Computed values

clean p(2×2)-reconstructed Ge(100) surface with asymmetric (buckled) dimers after uptake of 18.8 O atoms/nm², 1.28 nm² cell
functional: r²SCAN+rVV10
remark: a rebuilt layer, which a real surface needn't reach; from a provisional projection
mean ICOHP per O–Ge bond for added O coordinated to 2 Ge and lying more than 0.6 Å below at least one of them: -7.47 eV
average ICOBI(O–Ge) (added O bound to 2 Ge, one or more of which sit over 0.6 Å above it): 0.78